LiBeB5As [C2/m, No. 12] by hybrid DFT (HSE06) => calculated bandgap 3.02 eV
Zn2(C2H8N2)(HPO3)2 [P21/c, No. 14] by hybrid DFT (HSE06) => calculated bandgap 6.99 eV
Cu2SiO3 [Cmc21] by DD-r2SCANH with spin-orbit coupling => calculated bandgap 3.86 eV
Co2TiGa [Fm-3m] by DFT (r2SCAN) => calculated bandgap 0.00 eV
BaAg2SiS4 [I-42m, No. 121] by DFT (r2SCAN) => calculated bandgap 1.41 eV [measured: band gap = 2.2 eV (tetragonal)]
La10Mg5Ga2Ge3O29 [P1] by r2SCANh => calculated bandgap 4.42 eV
LiIn14RuO24 [P-1] by hybrid DFT (HSE06) => calculated bandgap 2.36 eV
PtMo2O8 [P2/c, No. 13] by hybrid DFT (HSE06) => calculated bandgap 2.39 eV